Simulation summary

NiSn2 (I4/mcm) was studied in r2SCAN, where its formation enthalpy equals -0.03 eV/atom.
potassium aurate (Cmcm) (+0.75% (001) biaxial strain) was studied in optB88-vdW, where its theoretical minimum vertical band gap equals 1.772 eV.